DFT results

Within DFT-r2SCAN, an O atom (bonded to 2 Ga and 1 Zn; 1.96 Å from the defect) at interstitial H (charge -1; as a hydroxyl; nearest metals Ga at 2.5 Å, Ga at 2.7 Å, In at 2.7 Å, Ga at 3.3 Å and Zn at 3.3 Å) in a-InGaZnO4 (low density, 5.24 g/cc) (remark: such values missed their lab check; a learned potential made the glass; metals trap two of the electrons, and in HSE06 such forms are almost never as stable as charge +1; includes a lasting rearrangement of the glass) is found to have a C_Q(¹⁷O) of -3.82 MHz and a quadrupolar asymmetry parameter η_Q of 0.64.